Na2IrF6 [P-31m] (at 15 GPa) was studied in MS-B86bl, where its magnetic moment equals 0.11 Bohr magnetons per atom.

ferrous sulfide [P-6m2, #187] was studied in PBEsol+SOC (remark: not the ground state), where its magnetic moment equals 1.13 Bohr magnetons per atom.